Compound	Space group	Theory	Heat of formation [eV atom⁻¹]
BaSr3Zn2	P4mm	DFT-r2SCAN	-0.13
Ti13Se24	P-1	DFT-r2SCAN	-1.32